DFT results

Be-doped rock-salt MgO (4 Be replacing Mg in 16 formula units), one quasi-random cell, (111) film clamped to the lattice of VN, space group P1, pseudocubic axes a ≤ b ≤ c, single domain at 0 K and fixed strain by r2SCAN+rVV10 with PBEsol's Born charges and ε∞ (remark: this method missed its lab check; for one orientation of the dopants; r2SCAN+rVV10 misses the rise in permittivity seen in real (Be,Mg)O films) → directionally averaged static relative permittivity ε_r 9.55, through-thickness static relative permittivity 10.0, ε_s along a 9.48, static relative permittivity along the b axis 8.96, static permittivity ε_c 10.2
wz-AlN with Zr and compensating vacancies on 6.25% and 2.08% of the cation lattice sites, respectively, (0001) monodomain film, in-plane biaxial strain -3%, a single quasi-random Al44Zr3N48 configuration by DFT-PBEsol (remark: not checked against measurements) → e33 2.01 C/m2, e31 -0.92 C/m2, e15 -0.55 C/m2, substrate-clamped piezoelectric coefficient (e31,f) -1.66 C/m2
isolated system of one neutral cobalt atom and one neutral bismuth atom, most stable electronic state found, E = 0 for the dissociated atoms by scalar-relativistic Hartree-Fock (remark: not checked against measurements) → interatomic potential at 0.8 Å 501.4 eV, interatomic potential at 0.9 Å 314.3 eV
In2O3 (Ia-3) with Mo on 6.25% of the In sites (1.9×10²¹ cm⁻³), periodic array of neutral dopants, site beside 6 O, at the undoped r2SCAN lattice, site symmetry -3, no spin-orbit coupling by DFT-r2SCAN (remark: not checked against measurements; another form is close in energy, and other methods may prefer it; dopant states pin the Fermi level, so the carrier count is an estimate) → mean energy of the majority-spin Mo d level in the conduction band (above the valence band edge) 2.27 eV, bottom of the majority-spin Mo d level in the conduction band (above the valence band edge) 2.10 eV, top of the majority-spin Mo d level in the conduction band (above the valence band edge) 2.36 eV, filling of the majority-spin Mo d level in the conduction band 95 %, share on Mo of the majority-spin Mo d level in the conduction band 76 %
gaseous CuFCl, name: chlorofluorocopper by ωB97M-V without VV10//ωB97X-D3(BJ) (remark: not checked against measurements) → rotationally averaged electronic polarisability in the static limit 5.89 Å³
outward diffusion of H at the ferromagnetic Co(0001) surface, from the preferred subsurface site in the top 2.15 Å to the preferred adsorption site, at 2.1 H atoms per nm², without tunneling by r2SCAN+rVV10 + harmonic transition-state theory on rescaled rev-vdW-DF2 geometries and vibrations → log₁₀(k/s⁻¹) at 200 °C 10.7, log₁₀(k/s⁻¹) at 300 °C 11.1, log₁₀(k/s⁻¹) at 400 °C 11.4
an isolated pair of neutral F and Ca atoms, lowest electronic state found, relative to the separate atoms by scalar-relativistic r2SCAN (remark: not checked against measurements) → interatomic potential at 0.9 Å 49.37 eV, interatomic potential at 1 Å 30.20 eV, interatomic potential at 1.1 Å 18.17 eV, interatomic potential at 1.2 Å 9.907 eV, interatomic potential at 1.3 Å 4.048 eV, interatomic potential at 1.4 Å -0.016 eV
amorphous La2O3 with one added Ru atom, q = +2, midgap Fermi level, mean over the most stable site in each supercell by PBEsol on r2SCAN geometries (remark: not checked against measurements; a learned potential made the glass; the glass settled further in some cells; this method may prefer other sites) → heat of solution relative to bulk Ru 1.62 eV, solution energy relative to a free ruthenium atom -6.15 eV
splitting of a free Ir(O)H molecule into neutral IrO and H fragments by ωB97M-V//ωB97X-D3(BJ) (remark: not checked against measurements; a ground state's spin is unsure) → energy required to break the bond at T = 0 K 2.97 eV
Si-I, Hf in an interstitial position (Hf_i), net magnetization 2 μB (q = +2), 3 μB (q = +1) by DFT-HSE06 (remark: the spin is unsure; from an extrapolated curve; such barriers missed their lab check, and real ones can be far lower) → E_b,p (classical, CC diagram, q = +1 before capture) 0.24 eV
hydroxylated monoclinic HfO2(001), with 7.6 bridging OH per nm², surface O atom (bonded to 2 Hf, and to Hf of the adsorbate; 0.6 Å below the adsorbate-free surface's top heavy atom; one of 2 alike) beside the adsorbed product of the step O-H* + Hf(NEtMe)4 → O-Hf(NEtMe)3* + HNEtMe, coverage 0.95 per nm² by r2SCAN+rVV10 (remark: the product may have lower forms) → O-Hf bond length (min) 2.04 Å, longest O–Hf bond length 2.16 Å, bond length between surface O and adsorbate Hf 2.15 Å
gas-phase ion-pair formation e⁻ + Mo(cod)(CO)3 → Mo(cod)(CO)2⁻ + CO⁺ + e⁻, cod: 1,5-cyclooctadiene by B2GP-PLYP-D3(BJ)//ωB97X-D3(BJ) (remark: not checked against measurements) → thermodynamic threshold (T = 0 K) 14.98 eV
splitting of chemisorbed SiF3CH3 into adsorbed SiF2CH3 and a fluorine adatom on Si-terminated C54-type TiSi2(111) by RPBE//rev-vdW-DF2 (remark: the reactant is unbound in this method, so this means little) → intrinsic activation energy of the surface step, from the adsorbed reactant 1.26 eV
hydroxylated bixbyite In2O3(111), with 3.4 bridging OH per nm², gain peak (mostly the O-H stretch of OH bonded to Hf and In) in the infrared difference spectrum (after less before, reacting groups only, field normal to the surface, 20 cm-1 line width) of the step O-H* + HfCl4 → O-HfCl3* + HCl, 1.8 nm² cell by r2SCAN+rVV10 (remark: such values missed their lab check in r2SCAN+rVV10; the product may have lower forms) → harmonic vibrational frequency 3757 cm^-1
gaseous SiHF2I, name: difluoroiodosilane by binary-encounter-Bethe (BEB) theory on Hartree-Fock orbitals with an ωB97M-V threshold (remark: not checked against measurements) → total cross section for ionization by electron impact at 12 eV 0.606 Å², total cross section for ionization by electron impact at 15 eV 1.82 Å², total cross section for ionization by electron impact at 20 eV 3.65 Å², total cross section for ionization by electron impact at 30 eV 6.51 Å², total cross section for ionization by electron impact at 50 eV 8.75 Å², total cross section for ionization by electron impact at 70 eV 9.22 Å²
Ti(HCl)(NH2)CpCl adsorbed on N/Ti-terminated TiN(100) by rev-vdW-DF2 (remark: close to its periodic image, so may depend on the cell's size; some starts fell apart, so it may be short-lived) → d(Ti–C) in the adsorbate 2.36 Å, d(Ti–H) in the adsorbate 1.99 Å, max. Ti-Cl bond length (adsorbate) 2.63 Å, d(Cl–H) in the adsorbate 1.46 Å, d(Ti–N) in the adsorbate 2.03 Å
CH3C(CH)(CH2)NH2* dissociation to CH3C(C)(CH2)NH2* and H* on the Mo/N termination of β-Mo2N(001) by harmonic transition-state theory on rev-vdW-DF2 (remark: this method missed its lab check on barriers) → log10(k_f/s⁻¹) at 200 °C 11.1, log10(k_f/s⁻¹) at 300 °C 11.5, log10(k_f/s⁻¹) at 400 °C 11.8, log10 of the reverse rate coefficient in s⁻¹ per surface site at 300 °C, for unit coverages of the reacting species 7.6
ZrN (space group Fm-3m, No. 225), Al diffusion by exchange with a vacancy, N-substitutional, in a pair with V_N, rich limits at Δμ_i = 0 or zero vacancy formation energy, whichever is reached first, without other compounds by RPBE on r2SCAN geometries (remark: the same calculation in r2SCAN missed its lab check; diffusion in real samples may be far faster) → diffusion activation energy at the equilibrium vacancy concentration under Zr-rich conditions 2.21 eV, diffusion activation energy at the equilibrium vacancy concentration under N-rich conditions 4.18 eV
gaseous IrOBr3, name: tribromooxoiridium by r2SCAN-D4//ωB97X-D3(BJ) (remark: not checked against measurements) → IE_v 9.13 eV, adiabatic ionisation energy 9.11 eV, VEA 2.67 eV, adiabatic electron affinity 3.35 eV, negative-ion vertical detachment energy 3.91 eV
product complex (PC) for the ligand exchange HfF4(g) + Si2H6(g) → HfHF3(g) + SiH3SiH2F(g), spin-zero state by ωB97X-D3(BJ) → Si–F distance (bond formed in the reaction) 1.68 Å, Mayer bond order for the silicon–fluorine bond established in the course of the reaction 0.82
gas-phase reaction NbF5 + N2H4 → Nb(NH2NH)F4 + HF by transition-state theory with Eckart tunneling on r2SCAN-D4//ωB97X-D3(BJ) (remark: the same calculation in ωB97M-V missed its lab check on rates; the pair may be trapped as a complex) → log10(k_∞/cm³ molecule⁻¹ s⁻¹) at 100 °C -15.7, log10(k_∞/cm³ molecule⁻¹ s⁻¹) at 200 °C -15.5, log10(k_∞/cm³ molecule⁻¹ s⁻¹) at 300 °C -15.3, log10(k_∞/cm³ molecule⁻¹ s⁻¹) at 400 °C -15.2
amorphous indium gallium zinc oxide with an atomic ratio of In:Ga:Zn = 2:1:1, O atom (bonded to 2 In and 2 Zn at 1.98 to 2.31 Å), quenched sample no. 4, free of defects by HSE06 on r2SCAN geometries (remark: such values missed their lab check; a learned potential made the glass; the sign means little, as η is near 1) → NQCC C_Q for ¹⁷O -1.50 MHz
rutile TiO2 with 1 Ti replaced by La and 1 O by F in a supercell of 8 formula units, minimum-energy configuration among those examined, symmetry P1, at zero applied stress by r2SCAN+rVV10 (remark: not checked against measurements; the rutile cell is partly reconstructed) → mean bond distance around Ti 1.920 Å, minimum bond length around Ti 1.775 Å, effective CN of Ti atoms 5.3, maximum deviation of titanium from its ideal crystallographic position 0.58 Å, mean bond distance around La 2.363 Å, minimum bond length around La 2.289 Å
gaseous GeCl3(OH), name: trichloro(hydroxy)germane by ωB97M-V//ωB97X-D3(BJ) → contribution of chlorine 3p atomic orbitals to the molecular orbital holding the excess electron in the relaxed anion 46 %, contribution of germanium 4s atomic orbitals to the molecular orbital holding the excess electron in the relaxed anion 30 %, contribution of germanium 4p atomic orbitals to the molecular orbital holding the excess electron in the relaxed anion 15 %, contribution of oxygen 2p atomic orbitals to the molecular orbital holding the excess electron in the relaxed anion 4 %, RMS orbital radius of the additional electron in the relaxed negative ion 2.2 Å